First-principles data

| Formula | Symmetry | Method | Result |
|---|---|---|---|
| monoclinic Ti4Ta4W3 | #12 | r2SCAN | C46 -0.4 GPa |
| triclinic Al11O15N | #1 | r2SCAN | C45 -1.2 GPa; C46 11.0 GPa; C56 1.2 GPa |
| trigonal Ti8Al4C3O | #164 | r2SCAN | C11 314 GPa; C12 65.2 GPa; C13 77.4 GPa; C33 289 GPa; C44 119 GPa; C14 -5.4 GPa |
| tetragonal Ca2MgRh3As4 | #115 | r2SCAN | C11 125 GPa; C12 83.6 GPa; C13 93.4 GPa; C33 147 GPa; C44 36.0 GPa; C66 21.9 GPa |
| monoclinic TiTaO4 | #14 | r2SCAN+U | C46 -55.9 GPa |
| tetragonal HfMoSn4 | #140 | r2SCAN | C11 186 GPa; C12 56.1 GPa; C13 63.1 GPa; C33 215 GPa; C44 59.4 GPa; C66 70.5 GPa |
| C14H12BrClOS | P1 | r2SCAN+rVV10 | C44 4.9 GPa; C55 5.4 GPa; C66 5.5 GPa; C14 -0.7 GPa; C15 2.2 GPa; C16 1.8 GPa |
| orthorhombic ScMgInSn | #47 | r2SCAN | C11 118 GPa; C12 45.0 GPa; C13 43.8 GPa; C22 98.3 GPa; C23 42.8 GPa; C33 93.3 GPa |
| monoclinic Y8PdCu2 | #12 | r2SCAN | C46 2.8 GPa |
| monoclinic PdCu5 | #12 | r2SCAN | C11 240 GPa; C12 149 GPa; C13 115 GPa; C22 202 GPa; C23 149 GPa; C33 236 GPa |
| ZrNb2B4 | Immm | r2SCAN | C11 555 GPa; C12 152 GPa; C13 94.9 GPa; C22 472 GPa; C23 139 GPa; C33 558 GPa |
| Y2Ir3PtSi4 | P-4m2 | r2SCAN | C11 270 GPa; C12 133 GPa; C13 149 GPa; C33 296 GPa; C44 79.3 GPa; C66 75.8 GPa |
| ZnMo2O4 | P-1 | r2SCAN+U | C45 -2.9 GPa; C46 -1.7 GPa; C56 -7.7 GPa |
| CaLaGe2 | Amm2 | r2SCAN | C44 34.3 GPa; C55 31.0 GPa; C66 57.6 GPa |
| orthorhombic Ca2Co2GaC | #71 | r2SCAN | C11 160 GPa; C12 78.5 GPa; C13 29.2 GPa; C22 217 GPa; C23 18.4 GPa; C33 117 GPa |
| orthorhombic TaNiRhIr | #47 | r2SCAN | C11 437 GPa; C12 210 GPa; C13 237 GPa; C22 419 GPa; C23 188 GPa; C33 438 GPa |